With PBE0-D3(BJ)//ωB97X-D3(BJ), we obtain for the reactant complex (RC) for the abstraction AlH(CH₃)₂(g) + Cl(g) → AlH(CH₂)(CH₃)(g) + HCl(g) (in the doublet electronic state) (remark: not checked against measurements) an enthalpy at 298 K with respect to the infinitely separated reactants of -200.6 kJ mol⁻¹.

Calculations on gaseous Si(iPr)2 (name: diisopropylsilicon) with ωB97M-V//ωB97X-D3(BJ) (remark: not checked against measurements) yield an IP_ad of 7.33 eV.

Calculations on the reaction Al(acac)* + Hacac(g) → Al(acac)2* + H* (on O) at a top Al atom (originally bonded to 3 O) on bare (0001) face of alpha-phase Al₂O₃ (surface area of 1.37 nm² per cell) with r²SCAN+rVV10 (remark: not checked against measurements; a state may be metastable; crowded by its periodic images) yield an energy change on ligand uptake of -2.62 eV.

With r²SCAN+rVV10, we obtain for Al3/Cu(100) (energetically preferred 3D or upright adsorption geometry) a shortest Al-Al internuclear distance in the cluster of 2.60 Å, a d_min to surface Cu of 2.40 Å, a net Bader charge of the cluster of 1.85 e, a total Hirshfeld spin moment of the cluster of 0.0 μB and an adhesion energy of the cluster to the support, without cluster relaxation energy (positive = attractive) of 6.12 eV.

Calculations on the etch step (*Ge)2(*GeH)GeH + CF2(g) → (*Ge)2GeH-CF2-*GeH (CF2 inserting into the Ge-Ge dimer bond) on H/Ge(100)-(2×1) with H-Ge-Ge-H dimers (simulation cell of 1.28 nm²) with rev-vdW-DF2//r²SCAN+rVV10 (remark: not checked against measurements) yield a binding energy of the reactant to the surface (negative if bound) of -0.16 eV and a product energy relative to the separated reactants of -2.01 eV.

With HSE06 ΔSCF, we obtain for a Si atom (bonded to 3 Si at 2.33 to 2.39 Å and 1 Ge at 2.40 Å; 1.7 Å into the Si0.5Ge0.5 from the Si0.5Ge0.5/SiO2 interface at the channel's lower face) in a stack of HfO₂/SiO₂ on (001) Si₀.₅Ge₀.₅ coherently strained to silicon (remark: atoms' shifts narrowly missed their lab check; one small model of the interface; the alloy is an ordered stand-in; the frozen core made Si's shifts 12% too large in test molecules) a Si 2p core-level shift with respect to the mean binding energy in the Si₀.₅Ge₀.₅ interior of -0.12 eV.

Calculations on the gas-phase reaction MgCp(OtBu) → MgCp + OtBu with a collision-limit estimate on ωB97M(2)//PBE0-D3(BJ) (remark: not checked against measurements) yield a log10(k∞,max/s⁻¹) at 200 °C of -24.4, a log10(k∞,max/s⁻¹) at 300 °C of -16.8 and a log10(k∞,max/s⁻¹) at 400 °C of -11.4.

With RPBE ΔSCF on r²SCAN+rVV10 geometries, we obtain for a surface Ti atom (bonded to 5 N, and to F of the adsorbate; 0.1 Å above the adsorbate-free surface's top heavy atom; one of 2 alike) beside reacted octafluorocyclobutane (split into C4F6 (on Ti) and 2 × F (on Ti)) on clean TiN(100) surface (0.86 nm⁻² coverage) (remark: its lab check passed, but had no case like this; other products may be lower) a XPS chemical shift of Ti 2p3/2 from the substrate component of 0.74 eV.

With PBEsol ΔSCF on r²SCAN+rVV10 geometries, we obtain for a surface Hf atom (bonded to 6 O, and to O and C of the adsorbate; 1.6 Å below the adsorbate-free surface's top heavy atom) beside intact adsorbed CO2 on hydroxylated m-HfO₂(-111) slab with 2.3 singly coordinated and 2.3 bridge-bonded OH groups per nm² of surface (0.76 nm⁻² coverage) (remark: its lab check passed, but had no case like this; at best metastable, as a reacted form is lower; less sure for a transition metal in a compound) a XPS chemical shift of Hf 4f7/2 from the substrate component of 0.32 eV.

With DFT (r2SCAN), we obtain for a Si dangling bond (backed by three Si, a centre of the Pb family) with added SH near the interface of SiO2 on Si(001) (model 3) (0.9 Å into the Si from interface 1) (remark: one site in one model; the site was built around H, so may be tight; a lower structure may be missing; not checked against measurements) a passivation reaction energy (negative if exothermic) exchanging atoms with orthorhombic S8 and H2 molecules (Fermi level at mid-gap of Si) of -1.57 eV and an E(products) − E(reactants) for passivation by H₂S yielding 1/2 H₂, with ε_F at silicon midgap of -1.29 eV.

Calculations on a pair of neutral B and Ga atoms in vacuum (lowest electronic state found, relative to the separated-atom limit) with scalar-relativistic MP2 (remark: not checked against measurements) yield a potential energy of interaction with the atoms 1.4 Å apart of 3.879 eV, a potential energy of interaction with the atoms 1.5 Å apart of 1.673 eV, a potential energy of interaction with the atoms 1.6 Å apart of 0.259 eV and a potential energy of interaction with the atoms 1.8 Å apart of -1.089 eV.

Calculations on an In atom (with a share of the trapped electrons; neighbours O at 2.16, 2.17 and 2.38 Å; nearest metal Zn at 2.71 Å; 5.19 Å from the defect) at interstitial H (charge -1; as a hydroxyl; nearest metals In at 2.5 Å, In at 2.7 Å, Zn at 2.8 Å, Zn at 2.8 Å and In at 2.9 Å) in a-In–Ga–Zn–O with cation ratio In:Ga:Zn = 2:1:1 with HSE06 on r²SCAN geometries (remark: such values missed their lab check, which had only other elements; a learned potential made the glass; the structure isn't a minimum in HSE06; metals trap two of the electrons, and in HSE06 such forms are almost never as stable as charge +1; includes a lasting rearrangement of the glass) yield an indium-115 quadrupolar coupling C_Q of 406 MHz and a η (EFG) of 0.77.

Calculations on a C atom (in C9H17N2Zr; bonded to 3 H and N; one of 4 alike) of reacted ZrCp(NMe2)3 (split into C9H17N2Zr (on Ir) and C2H6N (on Ir)) on adsorbate-free Ir(111) (0.98 nm⁻² coverage) with PBEsol ΔSCF on r²SCAN+rVV10 geometries (remark: not checked against measurements; other products may be lower) yield a C 1s BE shift (adsorbate-free surface WF added, ref. C bonded to 3 H and N in ZrCp(NMe2)3 gas) of -0.10 eV.

Calculations on a surface Ru atom (bonded to 6 Al and 4 Ru, and to Cl of the adsorbate; level with the adsorbate-free surface's top heavy atom; one of 2 alike) beside intact adsorbed MoO2Cl2 on clean RuAl(110) surface (1.00 nm⁻² coverage) with RPBE ΔSCF on r²SCAN+rVV10 geometries (remark: its lab check passed, but had no case like this; partly dissociated, with a bond stretched by over 18%; at best metastable, as a reacted form is lower) yield a XPS chemical shift of Ru 3d5/2 from the substrate component of -0.10 eV.

Calculations on an O atom (bonded to 3 In and 1 Ga; 2.74 Å from the defect) at interstitial H (charge -1; as H on metal; nearest metals In at 1.8 Å, In at 2.0 Å, In at 3.0 Å, Ga at 3.0 Å and Zn at 3.2 Å) in amorphous In-Ga-Zn oxide (In:Ga:Zn = 2:1:2) with HSE06 on r²SCAN geometries (remark: such values missed their lab check; a learned potential made the glass; usually not the lowest form at this charge) yield an oxygen-17 quadrupolar coupling C_Q of -2.63 MHz.

With hybrid DFT (HSE06), we obtain for a W_Cd center in cadmoselite (cadmium selenide) (remark: a further charge may be stable) a highest stable charge q of 2 e and a minimum stable charge state of 0.00 e.

With ωB97X-D3(BJ), we obtain for gaseous PtH2⁺ (doublet, cation of: platinum dihydride) a harmonic frequency ω_1 (of 3 modes, lowest first) of 767 cm⁻¹, a harmonic frequency ω_2 (of 3 modes, lowest first) of 2459 cm⁻¹ and a harmonic frequency ω_3 (of 3 modes, lowest first) of 2490 cm⁻¹.

Calculations on the exchange reaction NbCl₅(g) + AlI₃(g) → NbCl₄I(g) + AlClI₂(g) with collision-limit rate theory on PBE0-D3(BJ)//ωB97X-D3(BJ) (remark: not checked against measurements; no saddle was found, and the real rate may be far lower) yield a log10 k_∞ at 100 °C (upper limit, k_∞ in cm³ molecule⁻¹ s⁻¹) of -9.8, a log10 k_∞ at 200 °C (upper limit, k_∞ in cm³ molecule⁻¹ s⁻¹) of -9.7, a log10 k_∞ at 300 °C (upper limit, k_∞ in cm³ molecule⁻¹ s⁻¹) of -9.7 and a log10 k_∞ at 400 °C (upper limit, k_∞ in cm³ molecule⁻¹ s⁻¹) of -9.7.

With rev-vdW-DF2, we obtain for Cr(CO)6 adsorbed on bare Rh(111) (coverage 1.01 per nm², intact) (remark: the same calculation in r2SCAN+rVV10 missed its lab check; at best metastable, as a reacted form is lower in r2SCAN+rVV10) a binding energy to the surface (negative if bound) of -0.36 eV.

Calculations on an inhibitor layer of methoxytrimethylsilane (bound by SiMe3(OMe) + H* → SiC3H9* + CH4O) on amorphous SiO₂ surface bearing 4.1 OH groups per nm² (1.45 nm² periodic slab, molecular surface concentration 0.7 nm⁻²) with r²SCAN+rVV10 (remark: one patch of a glass that a learned potential made; the slab has a lower form; this layer may not form) yield a HOMO level of the slab relative to vacuum of -7.64 eV and a lowest unoccupied eigenvalue of the slab, aligned to the vacuum level of -1.82 eV.

With PBE0-D3(BJ)/SMD//B3LYP-D4, we obtain for aqueous-phase scission of the germanium–silicon bond in Ge(SiH₃)(OH)₂-SiH₃ (a molecular model for SiGe) by the HF₂⁻ ion (plus 3 explicit H2O, etchant conc. 1 M, proceeding associatively) (remark: this method missed its lab check) a Gibbs free energy of the product complex relative to the separated reactants at 25 °C of -1.4 kJ mol⁻¹.

Calculations on an Oᵢ center in orthorhombic tantalum(V) nitride with r²SCAN with HSE06 band edges (remark: a lower state may be missing) yield a trap level E_t − E_v (2−/0) of 1.64 eV and a trap depth E_c − E_t (2−/0) of 0.64 eV.

Calculations on gaseous InCl(NEtMe) (name: chloro(ethylmethylamido)indium) with ωB97M-V//ωB97X-D3(BJ) (remark: not checked against measurements) yield a vertical ionization energy of 8.42 eV, an EA (vertical) of 1.44 eV, an adiabatic electron affinity of 2.50 eV and a negative-ion vertical detachment energy of 3.09 eV.

With TASK on r²SCAN geometries, we obtain for hexagonal SiC (4H, P6₃mc) with 3.0×10²¹ N atoms/cm³ occupying 6.25% of the C positions (ordered neutral k-site dopants, 4 Si neighbors, undoped-host lattice (r2SCAN), site sym. 3m, w/o SOC) (remark: not checked against measurements; another form is close in energy, and other methods may prefer it) a Fermi energy measured from the bottom of the conduction band for rigid filling of the undoped host bands with as many electrons of 0.608 eV and a DOS(E_F) of the pristine host under equivalent rigid-band electron doping of 1.1e+22 per eV per cm³.

Calculations on an Yᵢ center in diamond cubic silicon (M_tot = 1 μ_B at q = +2, M_tot = 2 μ_B at q = +1) with hybrid DFT (HSE06) (remark: the spin is unsure; such barriers missed their lab check, and real ones can be far lower) yield an activation barrier for capture of an electron at charge +2, Marcus model of 0.87 eV and a non-radiative hole-capture barrier by Marcus theory, starting from charge state +1 of 1.20 eV.

With DFT (r2SCAN), we obtain for a Sb_N center in wurtzite gallium nitride (P6₃mc, no. 186) (M_tot = 1 μ_B at q = +3, M_tot = 2 μ_B at q = +2) (remark: the spin is unsure; a lower electronic state was found; one charge would lose its carrier to a band; such values missed their lab check) an effective mode energy in charge state +3, one-dimensional +3/+2 configuration coordinate of 22 meV, a reorganization energy in charge state +2, from the optimized geometry of charge state +3 of 1.81 eV, an electron–phonon coupling strength (Huang–Rhys factor) in charge state +2, from the geometry of charge state +3 of 64, an effective mode energy in charge state +2, one-dimensional +3/+2 configuration coordinate of 27 meV and a luminescence band width at 0 K for capture of an electron by the defect with charge +3 of 0.41 eV.

Calculations on tetragonal (P42/nmc) ZrO2 with Se on 1.56% of the anion sites (stress-free, Zr32O63Se cell) with DFT (r2SCAN) (remark: not checked against measurements; the tetragonal cell is distorted, and is tetragonal only on average) yield a pseudocubic lattice parameter, shortest axis of 5.130 Å, a middle pseudocubic lattice parameter of 5.134 Å and a longest pseudocubic lattice constant of 5.296 Å.

Calculations on an ordered monolayer of the phosphonic acid C4H11O3P (R-PO(OH)2 → RPO3* + H2, R = butyl) on bare W(110) substrate (grafting density 3.54 molecules/nm², 1 per simulation cell) with rev-vdW-DF2 (remark: this kind of calculation missed its lab check; such tilts were far too large) yield a θ_tilt of the chains (vs surface normal) of 69 degrees.

Calculations on the reaction RuO4 → RuO3* + O* at a full inhibitor layer of thiophene (bound by thiophene → C4H4S*; 2.5 per nm²) on clean ruthenium (0001) surface (A = 1.57 nm² per cell) with r²SCAN+rVV10 (remark: not checked against measurements; an unconfirmed saddle) yield an apparent barrier (transition state vs. separated reactants) of -2.63 eV, an activation barrier from the adsorbed state of 0.36 eV and a ΔE‡ shift of the TS level by the inhibitor (inhibited − uninhibited, best site on each) of 2.63 eV.

Calculations on a Mo atom (in C5MoO5; bonded to 5 C, and to 2 Si and Co of the surface) of reacted Mo(CO)6 (split into C5MoO5 (on Co and Si) and CO (on Co)) on bare CoSi2(111), ending in a Si-Co-Si trilayer (coverage 0.91 per nm²) with r²SCAN ΔSCF on r²SCAN+rVV10 geometries (remark: not checked against measurements; other products may be lower; less sure for a transition metal in a compound) yield a vacuum-referenced Mo 3d5/2 binding-energy shift from Mo bonded to 6 C in gas-phase molybdenum hexacarbonyl (using the adsorbate-free surface's work function) of -1.49 eV, an initial-state part of the Mo 3d5/2 shift (relative to Mo bonded to 6 C in gaseous hexacarbonylmolybdenum, after adding the adsorbate-free surface's work function) of 0.75 eV and a final-state (screening) part of the Mo 3d5/2 shift (relative to Mo bonded to 6 C in gaseous hexacarbonylmolybdenum, after adding the adsorbate-free surface's work function) of -2.24 eV.

Calculations on an O atom (neighbours Zn at 1.93 Å (which has 4 O), Zn at 1.96 Å (2 O), Zn at 1.97 Å (5 O), In at 2.12 Å (5 O); 3.06 Å from the defect) at an O vacancy (charge 0; the missing O was bonded to 1 In and 3 Zn; nearest metals Zn at 1.4 Å, Zn at 1.8 Å, Zn at 1.9 Å, In at 2.3 Å and Zn at 3.0 Å) in amorphous In-Zn oxide (In:Zn = 1:1) with r²SCAN with a full core hole (remark: such values missed their lab check; a learned potential made the glass) yield a change in oxygen K-edge X-ray absorption onset energy from that of the same atom without the defect of -0.10 eV and an O K-edge XAS centroid shift vs. the same atom in the defect-free structure of 0.04 eV.

With LAK on r²SCAN geometries, we obtain for an O atom (bonded to 2 In and 1 Ga; 2.57 Å from the defect) at an O vacancy (charge 0; the missing O was bonded to 3 In and 1 Zn; nearest metals In at 1.4 Å, In at 2.0 Å, In at 2.7 Å, Zn at 2.7 Å and Ga at 3.1 Å) in a-InGaZnO₄ cooled at a rate of 3 × 10¹² K/s (remark: such values missed their lab check; a learned potential made the glass; it may ionize in a larger cell; the sign means little, as η is near 1) an oxygen-17 quadrupolar coupling C_Q of -4.36 MHz.